Calculated properties

compound, symmetry, case, method, remark, result, experiment
YBiO2I2, P4mm, +3% biaxial strain in the (001) plane, HSE06+D3(BJ), -, minimum optical phonon frequency ω_min at the Γ point (imaginary modes negative) 36.98 cm^-1, -
zinc-blende boron nitride, -, uniaxial strain ∥ [001]: -1%, HSE06+BSE, -, n_BSE(589 nm) 2.239, "unstrained BN (zincblende, F-43m): refractive index = 2.117 (nominally at 540-590 nm)"
HgPO2I, P21/m, -, r2SCAN+D3(BJ), doubtful, hole effective mass mh* harmonically averaged over directions 1.235 m₀, -
Cu2NiTa, P4/mmm, -, rev-vdW-DF2, -, electronic density of states near the Fermi level (within about 0.2 eV) 0.693 states/eV per atom; ⟨vF⟩ 3.210 10⁵ m/s, -
CuCs3F6, P-1, -, DFT (PBEsol), -, magnetic moment 0.20 μB/atom, -
Mg2Zn3STe4, R3m, -, DFT (PBEsol), -, me* 0.16 m₀, -
Zr3Mg5, I4/mmm, -, hybrid DFT (HSE06), doubtful: it includes the strain energy of another functional's geometry, heat of formation 0.11 eV atom⁻¹, -
LiNi7, Fm-3m, -, PBEsol+SOC, -, electronic density of states near the Fermi level (within about 0.2 eV) 1.123 states/eV per atom; largest local spin magnetic moment μ_spin 0.553 Bohr magnetons; largest absolute orbital contribution to an atom's magnetic moment 0.043 Bohr magnetons, -